{"formula": "GaNb5Sb2", "sg": "I4/mcm, no. 140", "xc": "DFT (r2SCAN)", "heat of formation [eV atom⁻¹]": -0.39}
{"formula": "LiAgGa", "sg": "P-6m2", "xc": "DFT (r2SCAN)", "heat of formation [eV atom⁻¹]": -0.21}
{"formula": "HfLa2O5", "sg": "Pnma, no. 62", "xc": "hybrid DFT (HSE06)", "heat of formation [eV atom⁻¹]": -3.61}
{"formula": "ZrNiAl-type SnPtLa", "xc": "DFT-PBEsol", "heat of formation [eV atom⁻¹]": -1.08}
{"formula": "Ti2SnO6", "sg": "P-31m", "xc": "B3LYP", "heat of formation [eV atom⁻¹]": -2.74}
{"formula": "IrP3O9", "sg": "P-1, no. 2", "xc": "hybrid DFT (HSE06)", "heat of formation [eV atom⁻¹]": -1.91}
{"formula": "cadmium metagermanate", "sg": "C2/c, no. 15", "xc": "hybrid DFT (HSE06)", "heat of formation [eV atom⁻¹]": -1.51}
{"formula": "nickel orthophosphate", "sg": "Cmce, no. 64", "xc": "r2SCAN+U", "heat of formation [eV atom⁻¹]": -1.97}
{"formula": "ZrTi3N4", "sg": "Cmmm", "xc": "DFT-PBEsol", "heat of formation [eV atom⁻¹]": -1.88}
{"formula": "Mo2Sc5C7", "sg": "Cmmm, no. 65", "xc": "DFT (r2SCAN)", "heat of formation [eV atom⁻¹]": -0.56}
{"formula": "Ga6Ra5O14", "sg": "Cmc21, no. 36", "xc": "hybrid DFT (HSE06)", "heat of formation [eV atom⁻¹]": -2.26}
{"formula": "Hf3Se2", "sg": "P63/mmc, no. 194", "xc": "vdW-DF-cx", "heat of formation [eV atom⁻¹]": -1.02}
{"formula": "ScSb3Te6", "sg": "R-3m, no. 166", "xc": "optB86b-vdW", "heat of formation [eV atom⁻¹]": -0.39}
{"formula": "Bi4Au4Rb", "sg": "P42/nmc, no. 137", "xc": "r2SCAN+rVV10", "heat of formation [eV atom⁻¹]": -0.12}
{"formula": "TaInMg2O6", "sg": "R3, no. 146", "xc": "r2SCAN+rVV10", "heat of formation [eV atom⁻¹]": -2.81}
{"formula": "Rh3Ge5", "sg": "P21/c, no. 14", "xc": "DFT (r2SCAN)", "heat of formation [eV atom⁻¹]": -0.36}
{"formula": "SnIn2Y", "sg": "P4/mmm, no. 123", "xc": "DFT (r2SCAN)", "heat of formation [eV atom⁻¹]": -0.50}
{"formula": "In5NiHo", "sg": "P4/mmm, no. 123", "xc": "r2SCAN+rVV10", "heat of formation [eV atom⁻¹]": -0.39}
{"formula": "NaIn2Ga", "sg": "P4/mmm", "xc": "r2SCAN+rVV10", "heat of formation [eV atom⁻¹]": -0.08}
{"formula": "Si3As4", "sg": "P-43m, no. 215", "xc": "r2SCAN+rVV10", "heat of formation [eV atom⁻¹]": -0.06}
{"formula": "AlY2", "sg": "Pnma, no. 62", "xc": "DFT (r2SCAN)", "heat of formation [eV atom⁻¹]": -0.34}
{"formula": "NdO2H2F", "sg": "P21/m, no. 11", "xc": "r2SCAN+rVV10", "heat of formation [eV atom⁻¹]": -2.65}
{"formula": "Ta3TmC4", "sg": "Cmmm, no. 65", "xc": "DFT (r2SCAN)", "heat of formation [eV atom⁻¹]": -0.72}
{"formula": "β-Ca2SiO4", "sg": "P21/c", "xc": "DFT (r2SCAN)", "heat of formation [eV atom⁻¹]": -3.31, "expt.": "formation enthalpy -2307 kJ/mol (larnite, 298 K)"}